Relaxed structures from a DFT study of an As vacancy near the interface of HfO2 on In-terminated InAs(001)

They can include metastable forms and reference structures, such as a clean host or a free molecule. Learned potentials proposed many of the starting structures, and made any amorphous part.

A periodic cell (As39H2Hf42In48O95, charge -2, net moment 1 μB), relaxed in HSE06:
226
Lattice="12.2171 0 0 0 12.2171 0 -0.5656 0.4822 28.2393" pbc="T T T"
O 1.024 0.715 0.06
In 5.902 3.265 0.246
In 0.089 2.671 0.404
In 8.622 6.881 0.404
In 9.331 11.909 0.449
In 2.782 6.551 0.768
In 2.908 0.02 0.859
As 10.67 7.946 1.623
As 7.4 4.888 1.72
As 10.433 1.619 1.84
As 1.292 4.648 1.797
As 7.384 10.802 1.782
As 4.553 8.04 1.885
As 4.594 1.658 1.962
As 1.294 10.637 2.093
In 2.947 3.212 3.336
In 8.901 3.288 3.289
In 11.921 6.234 3.261
In 9.024 9.274 3.264
In 12.003 0.12 3.422
In 5.937 6.333 3.387
In 6.013 0.102 3.478
In 2.92 9.246 3.576
As 1.376 1.683 4.842
As 7.496 1.716 4.915
As 10.464 4.717 4.856
As 4.419 4.759 4.862
As 1.294 7.656 4.886
As 7.513 7.815 4.883
As 10.424 10.837 4.88
As 4.456 10.844 5.004
In 2.864 0.17 6.45
In 5.918 3.219 6.43
In 12.055 3.196 6.383
In 2.866 6.187 6.438
In 8.983 6.261 6.439
In 11.985 9.294 6.36
In 8.975 0.155 6.474
In 5.98 9.291 6.495
As 10.544 1.67 7.942
As 10.563 7.736 7.938
As 4.357 7.784 7.916
As 1.359 10.764 7.871
As 4.37 1.718 7.973
As 1.287 4.744 7.951
As 7.412 4.769 7.955
As 7.501 10.817 8.033
In 9.053 3.298 9.423
In -0.168 12.246 9.406
In 2.834 3.284 9.491
In 5.823 6.277 9.484
In 2.475 8.903 9.524
In 9.079 9.231 9.514
In 5.832 12.305 9.481
In 0.246 6.668 9.581
As 7.46 1.716 10.825
As 1.28 1.654 10.911
As 10.583 4.959 10.852
As 4.254 10.629 10.854
As 7.419 7.759 11.022
As 4.128 4.997 11.086
As 10.815 10.549 11.053
In 9.052 12.222 12.144
In 11.915 3.251 12.32
In 5.911 3.375 12.274
In 2.838 12.283 12.327
In 8.973 6.24 12.542
In 5.888 9.332 12.521
In 2.363 6.749 12.665
In 0.333 9.004 12.845
As 4.468 1.673 13.611
As 10.249 1.699 13.704
As 7.674 10.826 13.839
As 1.199 4.642 13.997
As 7.341 4.679 14.089
As 10.545 7.652 14.182
As 4.287 7.967 14.18
As 1.547 11.054 14.258
In 5.989 12.386 15.075
In 3.051 3.182 15.16
In 11.846 0.429 15.273
In 5.579 6.08 15.442
In 8.524 2.714 15.459
In 11.464 5.529 15.49
In 9.345 9.55 15.561
In 3.267 9.756 15.919
O 3.92 4.881 16.047
O 11.042 10.824 16.03
O 10.04 4.124 16.133
O 5.197 10.852 16.224
O 6.67 1.696 16.43
O 2.689 1.764 16.576
O -0.172 1.988 16.796
H 8.289 9.356 16.917
O 9.394 1.708 17.188
O 1.567 9.284 17.306
O 5.611 6.332 17.626
O 10.931 8.357 17.625
O 11.763 5.369 17.686
O 8.432 6.546 17.654
Hf -0.287 10.115 17.708
Hf 10.69 3.225 17.819
O 4.123 9.098 17.804
Hf 1.446 1.718 18.008
Hf 3.862 5.294 18.04
Hf 5.685 10.386 18.165
Hf 5.838 1.825 18.258
O 4.692 3.369 18.312
O 0.787 11.964 18.305
O 2.269 3.929 18.541
Hf 10.237 6.729 18.493
O 7.532 11.41 18.534
O 4.903 12.303 18.494
O 10.117 10.916 18.619
O 2.29 6.551 18.677
Hf 9.075 0.507 18.796
Hf 7.068 6.817 18.97
O 6.911 8.895 18.974
Hf 2.564 8.702 19.056
O 0.095 3.104 19.204
O 9.732 4.591 19.15
O 7.544 2.041 19.261
Hf 0.76 5.17 19.419
O 10.017 2.128 19.646
O 2.597 1.32 19.663
O 0.452 9.636 19.666
Hf 8.639 9.97 19.711
O 2.891 10.602 19.766
O 9.013 7.792 19.86
O 4.337 5.139 20.025
O 11.748 6.858 19.975
O 7.224 5.091 20.068
Hf 3.472 3.238 20.215
O 4.323 7.935 20.179
O 5.332 10.472 20.235
Hf 8.454 3.516 20.314
O 5.04 1.904 20.423
Hf 1.204 11.516 20.377
Hf 4.224 12.14 20.451
O 11.719 12.539 20.598
O 8.993 11.853 20.746
O 2.122 4.911 20.975
Hf 11.517 2.397 21.105
O 1.82 7.875 21.09
Hf -0.076 8.432 21.246
O 10.206 9.546 21.237
O -0.306 4.549 21.404
Hf 3.437 6.526 21.388
O 6.862 7.322 21.462
Hf 5.598 8.92 21.487
O 7.656 9.774 21.686
O 1.196 2.532 21.846
O 2.624 12.199 21.811
O 5.792 12.357 21.898
O 6.95 3.306 22.017
O 9.706 3.26 21.982
O 8.858 5.87 22.043
Hf 8.858 7.968 22.003
Hf 10.559 11.524 22.085
O 0.378 10.454 22.166
O 3.71 2.917 22.262
Hf 6.877 5.324 22.307
O 4.969 5.622 22.478
Hf 5.492 1.971 22.584
O 10.843 7.464 22.644
O 11.135 1.191 22.705
Hf 10.537 5.107 22.816
O 4.216 8.065 22.773
Hf 1.392 4.486 22.874
Hf 2.306 1.47 23.221
O 5.569 10.115 23.228
Hf 7.135 11.417 23.154
O 2.707 5.906 23.286
O 9.02 12.25 23.431
O 0.058 5.632 23.847
Hf 9.818 1.949 24.006
O 8.587 8.089 23.964
O 4.08 1.064 24.071
O 6.687 1.07 24.074
O 10.834 10.631 24.056
O 11.045 3.529 24.151
O 0.986 0.428 24.333
O 1.852 3.182 24.311
O 6.798 5.381 24.314
Hf 4.52 6.167 24.393
Hf 0.71 10.596 24.37
Hf 4.247 9.264 24.555
O 9.799 5.775 24.659
O 0.368 8.594 24.706
O 2.734 10.601 24.697
Hf 10.572 7.838 24.794
O 8.341 3.037 24.865
O 7.731 10.552 24.966
O 5.737 7.837 25.061
O 3.167 7.661 25.25
O 4.098 4.572 25.388
O 10.642 0.947 25.53
Hf 11.518 4.813 25.749
Hf 7.461 8.594 25.72
Hf 9.593 11.21 25.653
Hf 6.991 1.826 25.943
Hf 8.224 4.885 25.879
O 9.675 9.142 26.033
Hf 3.89 12.26 25.989
Hf 1.329 7.361 26.102
O 5.017 10.43 26.062
O 1.331 5.334 26.216
O 11.506 6.833 26.244
Hf 0.364 1 26.29
Hf 2.532 3.688 26.27
O 0.251 11.12 26.332
O 2.423 1.473 26.392
O 8.226 0.509 26.649
O 0.213 3.118 26.615
O 8.056 6.772 26.606
O 5.278 1.234 26.671
O 9.929 4.403 26.909
O 6.867 3.637 26.953
H 2.893 6.706 27.411
O 1.006 8.44 27.747
O 6.925 8.91 27.663
O 10.105 11.186 27.663
O 3.495 11.507 27.853
O 3.401 4.027 27.961
In -0.392 10.02 28.195
In 5.19 10.124 28.222

A periodic cell (As39H2Hf42In48O95, charge -4, net moment 1 μB), relaxed in HSE06:
226
Lattice="12.2171 0 0 0 12.2171 0 -0.5656 0.4822 28.2393" pbc="T T T"
O 1.105 0.657 0.054
In 5.909 3.238 0.257
In 8.606 6.895 0.401
In 9.367 11.908 0.445
In 0.247 2.602 0.486
In 2.821 6.557 0.761
In 2.948 12.18 0.912
As 10.713 7.907 1.589
As 7.421 4.869 1.707
As 10.498 1.591 1.843
As 1.369 4.638 1.822
As 7.431 10.788 1.786
As 4.605 8.029 1.878
As 4.629 1.625 1.982
As 1.319 10.576 2.103
In 9.104 9.251 3.247
In 8.928 3.25 3.271
In 11.965 6.212 3.26
In 12.029 0.058 3.436
In 2.996 3.182 3.372
In 5.974 6.305 3.39
In 6.067 0.08 3.493
In 2.964 9.199 3.586
As 1.424 1.609 4.842
As 10.51 4.676 4.841
As 7.551 1.683 4.932
As 4.442 4.758 4.895
As 1.329 7.628 4.909
As 7.604 7.771 4.853
As 10.503 10.755 4.936
As 4.502 10.804 5
In -0.126 3.127 6.353
In 5.954 3.194 6.42
In 9.06 6.23 6.447
In 6.086 9.263 6.441
In 2.873 6.185 6.493
In 12.078 9.224 6.465
In 2.897 12.316 6.475
In 9.027 12.316 6.478
As 10.601 1.607 7.94
As 4.404 1.682 7.944
As 1.315 4.638 7.936
As 7.472 4.73 7.927
As 4.513 7.741 7.864
As 10.605 7.675 8.027
As 1.456 10.7 7.985
As 7.553 10.775 8.037
In 9.017 3.174 9.384
In 5.934 12.354 9.44
In 2.92 3.247 9.512
In 5.879 6.184 9.501
In -0.125 12.219 9.469
In 3.022 9.13 9.567
In 9.088 9.197 9.581
In -0.056 6.174 9.658
As 1.284 1.677 10.936
As 7.461 1.704 10.869
As 10.367 4.733 10.988
As 4.478 10.831 10.985
As 4.145 4.987 11.068
As 7.391 7.754 11.061
As 10.782 10.575 11.095
In 1.763 7.429 11.404
In 9.032 12.218 12.164
In 5.884 3.39 12.255
In 2.829 12.337 12.382
In 11.951 3.237 12.456
In 8.902 6.256 12.626
In 5.875 9.278 12.664
In 0.206 9.124 13.018
As 4.437 1.74 13.661
As 10.207 1.689 13.743
As 1.23 4.867 13.859
As 7.662 10.845 13.887
As 4.034 7.927 14.016
As 7.258 4.698 14.125
As 10.473 7.648 14.285
As 1.537 11.124 14.335
In 2.892 3.272 15.096
In 5.958 12.419 15.075
In 11.817 0.448 15.3
In 5.426 6.169 15.35
In 8.486 2.743 15.469
In 11.493 5.468 15.456
In 9.284 9.566 15.614
In 3.304 9.703 15.868
O 11.014 10.827 16.045
O 3.859 4.899 16.058
O 10.009 4.133 16.156
O 5.214 10.862 16.232
O 6.661 1.707 16.452
O 2.636 1.847 16.553
O -0.206 2.003 16.828
H 8.288 9.418 17.027
O 9.365 1.719 17.214
O 1.555 9.28 17.307
O 5.578 6.354 17.611
O 8.418 6.558 17.645
O 11.75 5.367 17.698
O 10.917 8.386 17.66
Hf -0.283 10.132 17.7
Hf 10.663 3.236 17.831
O 4.116 9.11 17.804
Hf 1.435 1.755 18.006
Hf 3.854 5.298 18.028
Hf 5.676 10.397 18.161
Hf 5.827 1.84 18.265
O 4.678 3.381 18.325
O 0.781 11.98 18.305
Hf 10.228 6.735 18.475
O 4.891 12.316 18.494
O 2.25 3.932 18.556
O 10.114 10.948 18.635
O 7.519 11.419 18.561
O 2.279 6.557 18.685
Hf 9.06 0.52 18.813
Hf 7.04 6.817 18.943
Hf 2.553 8.713 19.04
O 6.884 8.893 18.996
O 0.075 3.119 19.221
O 9.712 4.606 19.168
O 7.526 2.056 19.284
Hf 0.746 5.183 19.418
O 2.586 1.324 19.659
O 9.998 2.139 19.669
O 0.443 9.654 19.666
Hf 8.638 9.968 19.697
O 2.882 10.609 19.768
O 9.003 7.795 19.854
O 4.321 5.145 20.033
O 11.736 6.866 19.97
O 7.199 5.1 20.06
Hf 3.458 3.255 20.221
O 4.314 7.938 20.174
O 5.318 10.484 20.235
Hf 8.441 3.532 20.33
O 5.022 1.914 20.431
Hf 1.198 11.537 20.361
Hf 4.214 12.15 20.448
O 11.708 12.551 20.602
O 8.976 11.854 20.772
O 2.107 4.921 20.983
Hf 11.507 2.41 21.111
O 1.808 7.885 21.09
Hf -0.086 8.442 21.234
O 10.2 9.55 21.234
O -0.316 4.559 21.419
Hf 3.423 6.536 21.381
O 6.853 7.324 21.474
Hf 5.594 8.925 21.47
O 7.653 9.77 21.674
O 1.19 2.542 21.848
O 2.616 12.214 21.808
O 5.796 12.365 21.884
O 6.938 3.318 22.017
O 9.699 3.265 21.999
O 8.848 5.861 22.034
Hf 8.853 7.964 21.988
Hf 10.559 11.529 22.084
O 0.374 10.462 22.161
O 3.703 2.931 22.27
Hf 6.857 5.337 22.3
O 4.949 5.627 22.474
Hf 5.485 1.975 22.58
O 10.838 7.459 22.634
O 11.131 1.198 22.709
Hf 10.525 5.109 22.828
O 4.212 8.075 22.763
Hf 1.379 4.501 22.88
Hf 7.145 11.419 23.125
Hf 2.302 1.48 23.223
O 5.572 10.123 23.212
O 2.692 5.922 23.289
O 9.026 12.253 23.447
O 0.046 5.638 23.866
O 8.587 8.086 23.95
Hf 9.823 1.95 24.018
O 10.837 10.63 24.05
O 4.085 1.065 24.053
O 6.689 1.069 24.061
O 11.046 3.531 24.166
O 0.976 0.423 24.319
O 1.841 3.192 24.309
O 6.772 5.391 24.305
Hf 4.513 6.177 24.389
Hf 0.714 10.589 24.359
Hf 4.251 9.272 24.54
O 9.787 5.782 24.656
O 0.368 8.586 24.697
O 2.739 10.609 24.679
O 8.334 3.04 24.85
Hf 10.572 7.829 24.785
O 7.733 10.551 24.942
O 5.733 7.843 25.051
O 3.165 7.673 25.243
O 4.083 4.587 25.388
O 10.653 0.941 25.533
Hf 9.592 11.208 25.639
Hf 7.463 8.598 25.702
Hf 11.497 4.802 25.776
Hf 6.996 1.82 25.931
Hf 8.201 4.89 25.876
O 9.672 9.138 26.015
O 5.025 10.44 26.038
Hf 3.897 12.259 25.975
Hf 1.331 7.346 26.091
O 1.317 5.321 26.236
O 11.5 6.832 26.246
Hf 0.381 0.986 26.284
O 2.43 1.477 26.336
Hf 2.529 3.683 26.268
O 0.27 11.107 26.319
O 8.234 0.507 26.639
O 0.203 3.098 26.636
O 8.036 6.778 26.594
O 5.282 1.233 26.657
O 6.857 3.63 26.934
O 9.888 4.419 26.891
H 2.909 6.691 27.395
O 6.944 8.94 27.639
O 10.125 11.178 27.641
O 1.034 8.43 27.729
O 3.509 11.506 27.838
O 3.405 3.98 27.959
In -0.379 10.001 28.188
In 5.217 10.136 28.215

A periodic cell (As79H4Hf84In96O190, charge +3), relaxed in HSE06:
453
Lattice="12.2171 12.2171 0 -12.2171 12.2171 0 -0.5656 0.4822 28.2393" pbc="T T T"
O 0.868 12.961 0.034
O -11.314 12.972 0.053
In -0.172 2.764 0.244
In -0.193 14.986 0.24
In -6.31 15.505 0.217
In 5.902 15.518 0.222
In -3.611 6.891 0.405
In -3.61 19.099 0.414
In -2.918 11.892 0.472
In 9.305 11.895 0.454
In -9.338 12.339 0.735
In 2.868 12.365 0.699
In 2.733 6.54 0.766
In 2.722 18.76 0.774
As -1.57 7.959 1.623
As -1.563 20.166 1.622
As 1.213 4.628 1.731
As -4.845 4.917 1.73
As 1.197 16.849 1.731
As -4.84 17.116 1.733
As -4.86 10.789 1.8
As 7.363 10.79 1.791
As -7.705 8.032 1.863
As 4.521 8.025 1.866
As -1.841 13.834 1.862
As 10.385 13.831 1.854
As -7.633 13.9 1.93
As 4.566 13.91 1.925
As 1.329 10.728 2.024
As 1.332 22.917 2.034
In 2.904 3.23 3.244
In -0.341 6.207 3.188
In 9.029 9.285 3.243
In 2.896 15.467 3.245
In -0.326 18.436 3.222
In -3.201 9.284 3.251
In -3.358 15.501 3.282
In 8.853 15.502 3.256
In -6.345 6.343 3.362
In 5.888 6.335 3.36
In -6.24 12.329 3.446
In 5.969 12.333 3.421
In 12.003 12.333 3.354
In -0.215 12.354 3.362
In 2.909 9.301 3.484
In 2.908 21.499 3.52
As 1.376 1.676 4.791
As -1.784 4.725 4.831
As 4.357 4.767 4.845
As 1.271 7.681 4.788
As -4.757 7.838 4.849
As 7.506 7.799 4.84
As 1.337 13.948 4.801
As -1.777 16.932 4.848
As 4.341 17.003 4.849
As 1.276 19.894 4.829
As -1.78 10.849 4.87
As 10.449 10.832 4.87
As -4.756 13.929 4.914
As 7.452 13.936 4.885
As -7.776 10.848 4.993
As 4.421 10.854 4.981
In -0.201 3.152 6.27
In -3.317 6.26 6.342
In 2.796 6.251 6.341
In -0.196 9.276 6.268
In 2.84 12.457 6.347
In 5.875 15.46 6.348
In -0.199 21.494 6.326
In 6.02 9.317 6.383
In -9.372 12.393 6.397
In -3.248 12.375 6.436
In 8.962 12.374 6.39
In -0.189 15.428 6.362
In -6.338 15.45 6.376
In -3.261 18.471 6.393
In 2.805 18.468 6.409
In -6.238 9.317 6.471
As 1.274 10.861 7.836
As -1.682 1.664 7.882
As 1.332 4.673 7.886
As 4.431 7.719 7.851
As -1.785 7.852 7.869
As -7.867 13.941 7.93
As -1.675 13.871 7.929
As 4.343 13.956 7.915
As -4.825 16.977 7.921
As 7.391 16.982 7.906
As -1.715 19.989 7.898
As 4.375 19.997 7.905
As 1.356 22.999 7.868
As -4.705 10.828 8.027
As 7.48 10.837 7.976
As 1.271 16.978 7.952
In 3.203 9.641 9.044
In -0.571 5.942 9.077
In 8.95 15.408 9.322
In -6.351 12.367 9.412
In 5.89 12.41 9.378
In -3.219 15.458 9.357
In 2.833 15.491 9.449
In -0.199 24.484 9.366
In 2.812 3.179 9.501
In 5.925 6.29 9.502
In -0.211 12.311 9.497
In -0.215 18.536 9.502
In 5.856 18.49 9.454
In -3.188 21.485 9.472
In 2.877 21.512 9.456
In -3.218 9.266 9.611
As -4.763 13.928 10.818
As 7.447 13.922 10.844
As -10.943 13.819 10.914
As 1.274 13.929 10.914
As -1.836 4.75 10.991
As 4.277 4.836 11.012
As -4.851 7.769 11.049
As -7.794 10.798 10.974
As 4.426 10.824 10.989
As -1.805 17.015 10.967
As 4.296 17.05 11.021
As -4.763 19.993 11.032
As 1.327 20.057 11.048
As -1.572 22.917 10.989
As -1.508 10.647 11.138
In -3.314 12.234 12.219
In 8.937 12.234 12.204
In 2.843 12.436 12.346
In -6.223 15.507 12.331
In 5.984 15.539 12.325
In -0.294 3.117 12.354
In -9.381 12.315 12.408
In -0.297 15.436 12.409
In -3.365 6.266 12.593
In 6.021 9.344 12.579
In -6.269 9.365 12.639
In -3.268 18.493 12.62
In 2.785 18.569 12.649
In -0.019 21.567 12.769
In 3.093 6.012 13.075
In -0.388 9.796 13.55
As -7.695 13.859 13.675
As -1.998 13.896 13.726
As 4.528 13.89 13.687
As 10.209 13.898 13.74
As -4.456 10.731 13.986
As 7.744 10.764 13.964
As 1.253 16.82 14.024
As 1.214 4.471 14.068
As -4.859 16.906 14.12
As 7.339 16.901 14.149
As -1.697 7.569 14.226
As -7.934 7.96 14.188
As 4.357 8.002 14.223
As -1.624 19.869 14.18
As -10.724 11.044 14.254
As 1.64 11.25 14.361
In -6.172 12.323 15.125
In 6.031 12.341 15.127
In 3.102 15.395 15.227
In -0.412 0.424 15.321
In -9.049 15.328 15.294
In -0.408 12.727 15.376
In -3.678 14.943 15.499
In 8.526 14.932 15.52
In -0.684 17.755 15.522
In -6.534 18.314 15.546
In 5.587 18.325 15.499
In -0.68 5.502 15.557
O -1.056 10.639 15.819
In -2.738 21.571 15.826
In -2.801 9.227 15.945
O 3.923 4.944 16.003
In -8.989 9.727 15.962
In 3.254 9.763 16.004
O -2.137 4.121 16.133
O -2.145 16.368 16.121
O 3.925 17.126 16.061
O -1.14 23.015 16.058
O -7.082 10.825 16.228
O 5.162 10.819 16.234
O -5.517 13.909 16.428
O 6.693 13.912 16.437
O -9.5 13.9 16.631
O 2.716 13.961 16.602
O -0.146 1.984 16.79
O -0.134 14.262 16.792
H -4.185 9.34 16.938
H 8.136 9.342 16.899
O -2.763 13.926 17.157
O 9.423 13.915 17.195
O 1.57 9.254 17.289
O 1.566 21.488 17.321
O -1.373 8.366 17.538
O 5.624 6.343 17.647
O -3.79 6.574 17.648
O 5.621 18.558 17.643
O -1.359 20.592 17.555
O -0.429 5.373 17.691
Hf -0.236 10.142 17.71
O -0.441 17.6 17.688
O -3.795 18.776 17.665
Hf -1.507 3.212 17.84
O -8.094 9.066 17.813
O 4.136 9.062 17.818
Hf -1.515 15.477 17.839
Hf -0.254 22.355 17.76
Hf -10.772 13.899 18.047
Hf 1.466 13.949 18.029
Hf 3.855 5.309 18.054
Hf 3.87 17.517 18.073
Hf -6.55 10.38 18.186
Hf 5.693 10.376 18.2
O 0.759 11.951 18.228
O -11.437 11.945 18.317
Hf -6.379 14.045 18.264
Hf 5.841 14.045 18.279
O -7.52 15.598 18.26
O 4.698 15.589 18.307
O 2.281 3.94 18.537
Hf -1.995 6.699 18.517
O -2.114 10.898 18.471
O -4.691 11.405 18.51
O 7.535 11.401 18.541
O -7.31 12.303 18.492
O 4.917 12.297 18.497
Hf -1.988 18.944 18.508
O 10.112 10.896 18.621
O 2.28 16.14 18.556
O 2.291 6.553 18.675
O 2.294 18.764 18.688
Hf -3.147 12.73 18.764
Hf 9.078 12.715 18.817
Hf -5.145 6.826 19.005
O -5.316 8.902 19.018
O 6.908 8.895 19.023
Hf -5.136 19.037 19.024
O -2.474 4.605 19.135
Hf 2.581 8.681 19.093
O -2.482 16.828 19.148
Hf 2.579 20.906 19.096
O 0.114 3.09 19.204
O -4.653 14.262 19.231
O 0.105 15.333 19.198
O 7.557 14.256 19.265
Hf 0.775 5.165 19.446
Hf 0.774 17.4 19.447
O -2.189 2.136 19.645
O 0.449 9.624 19.635
O -2.191 14.356 19.625
Hf -3.576 9.976 19.703
Hf 8.638 9.969 19.748
O 2.887 10.612 19.729
O 2.592 13.51 19.669
O -9.601 13.555 19.684
O 0.458 21.829 19.688
O -9.329 10.614 19.756
O -3.2 7.785 19.854
O -3.201 20.001 19.87
O 4.357 5.15 20.015
O -0.464 6.875 19.953
O 4.355 17.348 20.047
O -0.468 19.091 19.966
O -4.975 5.095 20.076
O -4.984 17.297 20.085
O -7.887 7.932 20.188
O 4.324 7.936 20.189
O -6.894 10.481 20.243
O 5.323 10.469 20.248
Hf -8.721 15.456 20.214
Hf 3.478 15.455 20.235
Hf -3.757 15.724 20.32
Hf 8.459 15.732 20.324
Hf -11.009 11.483 20.445
Hf 1.217 11.507 20.398
O -7.144 14.135 20.398
O 5.045 14.12 20.416
Hf 4.231 12.143 20.46
Hf -7.988 12.155 20.458
O -0.474 12.547 20.549
O 11.735 12.533 20.598
O -3.165 11.843 20.658
O 9.004 11.854 20.749
O 2.149 4.906 20.982
O 2.141 17.138 20.988
Hf -0.688 2.383 21.119
O 1.829 7.872 21.082
Hf -0.677 14.607 21.095
O 1.83 20.078 21.105
O -1.992 9.546 21.197
Hf -0.074 8.432 21.251
Hf -0.067 20.635 21.282
O -2.004 21.754 21.251
O -0.291 4.555 21.382
Hf 3.46 6.523 21.414
O -0.291 16.768 21.39
Hf 3.463 18.744 21.422
O -5.34 7.324 21.465
Hf -6.602 8.928 21.494
Hf 5.611 8.919 21.505
O -5.346 19.528 21.467
O -4.539 9.792 21.678
O 7.664 9.772 21.709
O -9.582 12.185 21.825
O 2.631 12.175 21.815
O 1.228 14.755 21.824
O 1.199 2.532 21.862
O -6.43 12.367 21.913
O 5.794 12.363 21.91
O -2.497 3.261 21.979
O -3.341 5.879 22.045
Hf -3.349 7.979 22.008
O -5.24 15.511 22.026
O -2.492 15.46 21.976
O 6.966 15.524 22.018
Hf -3.351 20.177 22.026
O 0.388 10.458 22.14
Hf -1.649 11.527 22.064
Hf 10.559 11.517 22.107
O -3.345 18.079 22.05
O -8.492 15.116 22.249
O 0.387 22.662 22.179
Hf -5.314 5.325 22.335
O 3.727 15.133 22.271
Hf -5.318 17.528 22.336
O -7.227 17.826 22.506
O 4.999 17.848 22.517
O -1.362 7.473 22.639
Hf -6.709 14.191 22.605
Hf 5.508 14.192 22.6
O -1.071 1.177 22.712
O -1.029 13.391 22.692
O -1.368 19.668 22.657
Hf -1.664 5.106 22.806
O -7.994 8.075 22.774
O 4.225 8.059 22.777
Hf -1.659 17.321 22.81
Hf 1.41 4.475 22.878
Hf 1.417 16.692 22.881
O -6.626 10.105 23.234
O 5.566 10.116 23.232
Hf -5.082 11.428 23.194
Hf 7.131 11.421 23.185
Hf -9.899 13.684 23.232
Hf 2.315 13.68 23.218
O 2.721 5.899 23.298
O -3.207 12.288 23.317
O 2.729 18.111 23.309
O 9.019 12.254 23.434
O 0.074 5.64 23.824
O 0.081 17.852 23.828
O -3.616 8.082 23.969
O -1.394 10.65 24.028
Hf -2.396 14.169 23.953
Hf 9.829 14.166 24.01
O -3.62 20.282 23.982
O -1.139 3.523 24.125
O -8.131 13.292 24.096
O -5.521 13.289 24.101
O 4.074 13.278 24.09
O 6.69 13.296 24.092
O -1.141 15.737 24.12
O -1.378 22.852 24.065
O 1.892 3.181 24.319
O -5.353 5.356 24.344
O 1.879 15.383 24.317
O -5.355 17.567 24.344
Hf 4.513 6.162 24.421
Hf 0.7 10.606 24.377
O 1.02 12.649 24.357
O -11.208 12.651 24.354
Hf 4.521 18.377 24.43
Hf 0.721 22.82 24.402
Hf -7.957 9.263 24.558
Hf 4.25 9.263 24.561
O -2.392 5.751 24.675
O 0.369 8.602 24.701
O -9.474 10.593 24.715
O 2.723 10.582 24.719
O -2.389 17.963 24.683
O 0.374 20.813 24.709
Hf -1.632 7.837 24.799
Hf -1.632 20.054 24.814
O -3.83 15.24 24.897
O 8.375 15.248 24.901
O 7.737 10.538 24.977
O -4.441 10.562 24.974
O -6.458 7.831 25.063
O 5.749 7.827 25.06
O 3.18 7.657 25.26
O 3.189 19.877 25.267
O -8.091 16.779 25.415
O 4.13 16.77 25.414
O -1.598 13.167 25.502
O 10.634 13.168 25.541
Hf -0.637 4.821 25.711
Hf -4.739 8.596 25.721
Hf 7.468 8.58 25.73
Hf -2.585 11.209 25.694
Hf 9.595 11.206 25.667
Hf -0.635 17.034 25.709
Hf -3.964 4.883 25.884
Hf -3.961 17.094 25.882
O -2.514 9.137 26.042
Hf -8.301 12.262 26
Hf 3.899 12.253 25.995
Hf -5.2 14.042 25.97
Hf 6.995 14.049 25.964
O -2.531 21.354 26.046
Hf 1.338 7.385 26.104
O -7.175 10.444 26.056
O 5.024 10.438 26.059
Hf 1.344 19.596 26.108
O 1.368 5.354 26.181
O -0.689 6.829 26.24
O 1.371 17.564 26.178
O -0.687 19.04 26.247
Hf 2.54 3.688 26.29
O 0.17 11.122 26.311
Hf -11.869 13.232 26.304
Hf 0.326 13.242 26.285
Hf 2.541 15.9 26.286
O 0.239 23.341 26.341
O -9.788 13.672 26.487
O 2.415 13.662 26.507
O 0.263 3.137 26.574
O -4.128 6.77 26.617
O 0.26 15.352 26.571
O -4.132 18.973 26.626
O -3.983 12.709 26.675
O 8.216 12.716 26.661
O -6.926 13.473 26.688
O 5.273 13.469 26.677
O -2.185 4.352 26.963
O -5.305 15.859 26.979
O 6.901 15.866 26.979
O -2.181 16.562 26.968
H 2.879 6.723 27.422
H 2.874 18.932 27.432
O -5.298 8.91 27.663
O 6.907 8.895 27.67
O -2.135 11.165 27.706
O 10.088 11.175 27.68
O 0.992 8.458 27.756
O 0.991 20.671 27.755
O -8.7 11.506 27.864
O 3.505 11.5 27.864
O -8.821 16.281 27.984
O 3.39 16.28 27.981
In -0.393 10.032 28.195
In -7.036 10.118 28.214
In 5.178 10.12 28.215
In -0.396 22.249 28.192
